When Cs₅FeO₃I (No. 38) is calculated with PBE, the density is 3.92 g/cm³, the energy above competing phases is -4 meV/atom and the cohesive energy is 3.17 eV/atom. We ran r2SCAN+U on Fe₂InO₄ (No. 1) and found that its density is 5.71 g/cm³ and its energy above competing phases is 33 meV/atom. When LiAsSe₂ (No. 14) is calculated with r²SCAN, the density is 3.61 g/cm³, the energy above competing phases is 54 meV/atom and the cohesive energy is 2.96 eV/atom. We ran PBE on Ni₃Cu (No. 139) and found that its density is 8.95 g/cm³, its energy above competing phases is 30 meV/atom, its cohesive energy is 4.42 eV/atom and its states at Fermi level is 1.20 per eV per atom. When Ti₄N₅ (No. 12) is calculated with r²SCAN, the density is 4.65 g/cm³, the energy above competing phases is 36 meV/atom, the cohesive energy is 6.47 eV/atom and the states at Fermi level is 0.30 per eV per atom. When CsHPO3 (P-1) is calculated with r2SCAN+rVV10, the density is 3.27 g/cm³, the energy above competing phases is 53 meV/atom and the cohesive energy is 4.56 eV/atom. We ran r²SCAN on SrNi(CN)₂ (No. 166) and found that its density is 2.75 g/cm³, its energy above competing phases is 401 meV/atom and its cohesive energy is 5.46 eV/atom. When SrMn₂UO₆ (No. 225) is calculated with r2SCAN+U, the density is 5.38 g/cm³.